Calculated properties

According to DFT (r2SCAN), interstitial Au in cubic Sc2O3 [Ia-3] has a Bader charge of the Au atom (defect charge +5) of 1.46 e, a Bader charge of the Au atom (defect charge +4) of 1.21 e, a Bader charge of the Au atom (defect charge +2) of 0.66 e, a Bader charge of the Au atom (defect charge +1) of 0.35 e and a Bader charge of the Au atom (defect charge -1) of -0.57 e.